Simulation summary

When an N atom (bonded to H, N and C) of intact adsorbed benzotriazole on bare Si(100) p(2×2) surface with tilted dimers (coverage 0.85 per nm²) is calculated with PBEsol ΔSCF on r2SCAN+rVV10 geometries (remark: not checked against measurements; less sure, as electrons probably drifted into a level that the hole pulls down), the core-level N 1s binding-energy shift (relative to N bonded to H, C and N in gaseous benzotriazole) is -0.09 eV.